First-principles data

[r2SCAN+rVV10] ZnSeO4·H2O in No. 15: theoretical minimum direct band gap = 3.66 eV
[r2SCAN] Cr(SO4)(OH) in C2/c: theoretical minimum direct band gap = 2.47 eV
[r2SCAN+U] LiNiNbO4 in C2/m: theoretical minimum direct band gap = 2.83 eV
[r2SCAN+rVV10] Cu2ZnSiS4 in Pmn21: theoretical minimum direct band gap = 1.81 eV [experiment: smallest direct gap 3.48 eV (wurtz-stannite, single crystal, E parallel to c, extrapolated to 0 K, piezoreflectance)]
[HSE06+D3] AgF10LiTe2 in No. 2: theoretical minimum direct band gap = 5.62 eV, crystal density = 4.42 g/cm^3
[r2SCAN+U] Co2K2O5 in No. 64: theoretical minimum direct band gap = 1.88 eV
[HSE06] ordered K0.5Na0.5Si4 in No. 10: theoretical minimum direct band gap = 0.36 eV
[r2SCAN+rVV10] CaAgSb in Pnma: theoretical minimum direct band gap = 0.57 eV